DFT results

La2Ir5B4 (Fmmm); PBE; shear modulus G: 110.6 GPa; Young's modulus E: 281 GPa